Calculated properties

HfNi6Si4 (P-6m2) by PBEsol (remark: doubtful: the average over energy may be far from the value at the Fermi level itself, and can even change the other way) -> DOS within ~0.4 eV of E_F 0.474 states/eV per atom
NbZr2Si2 (P4/mbm), manganese substitutional on niobium (Mn_Nb), 1 in 6 by PBEsol -> DOS within ~0.4 eV of E_F 0.529 states/eV per atom, electron spin polarization in an energy window around E_F 0.09 %, total magnetic moment per cell 2.36 μB, max. atomic spin moment m_s 2.910 μB
GaAuZr4 (P4/mcc), neutral gold-on-zirconium antisite defect (Au_Zr), 24-atom cell by vdW-DF-C09 -> DOS within ~0.4 eV of E_F 1.069 states/eV per atom
InIr2Ti2 (P4/mbm) by HSE06 -> DOS within ~0.4 eV of E_F 0.495 states/eV per atom
WNb2Si6 (C222), neutral niobium-on-tungsten antisite defect (Nb_W), 36-atom cell by rev-vdW-DF2 -> DOS within ~0.4 eV of E_F 0.306 states/eV per atom
NiSrSi (P4/nmm), neutral native nickel interstitial (Ni_i), 24-atom cell by rMS-RPBEl -> DOS within ~0.4 eV of E_F 0.613 states/eV per atom
CoRhIrV (P2/m) by PBEsol -> DOS within ~0.4 eV of E_F 0.786 states/eV per atom, Hill shear modulus 188.1 GPa, isotropic Young's modulus in the Voigt–Reuss–Hill (VRH) scheme 467.8 GPa, Poisson's ratio from the Hill-averaged bulk and shear moduli 0.244, speed of sound (longitudinal, polycrystalline) 6.422 km/s, isotropic aggregate V_S 3.739 km/s
Zn2Au2Ba3P4 (P-3m1), neutral vacant gold site (Va_Au), 33-atom cell by PBEsol -> DOS within ~0.4 eV of E_F 0.127 states/eV per atom
Rh3GeBi2 (Cm), lead substitutional on bismuth (Pb_Bi), 1 in 12 by SG4 -> DOS within ~0.4 eV of E_F 0.543 states/eV per atom
Rh2Ir3 (I4/mmm), copper substitutional on rhodium (Cu_Rh), 1 in 10 by HSEsol -> DOS within ~0.4 eV of E_F 0.759 states/eV per atom
CuPd8Y3 (Cm), neutral vacant palladium site (Va_Pd) (site 2 of 4), 36-atom cell by optB88-vdW -> DOS within ~0.4 eV of E_F 0.475 states/eV per atom
Fe2Ce5B6 (R-3m), neutral interstitial nitrogen atom (N_i), 52-atom cell by PBEsol -> DOS within ~0.4 eV of E_F 1.042 states/eV per atom
TiZr3N4 (I4/mmm), phosphorus substitutional on nitrogen (P_N) (next to 1 Ti and 5 Zr), 1 in 16 by BEEF-vdW -> DOS within ~0.4 eV of E_F 0.436 states/eV per atom
SrMgRh4 (F-43m), Cu substituting for Rh, 6.25% Cu by r2SCAN -> DOS within ~0.4 eV of E_F 0.900 states/eV per atom
Sn4Cu (Ccce) by revTPSS -> DOS within ~0.4 eV of E_F 0.437 states/eV per atom
Ag15Pd (P-6m2), neutral native palladium interstitial (Pd_i), 32-atom cell by r2SCAN -> DOS within ~0.4 eV of E_F 0.278 states/eV per atom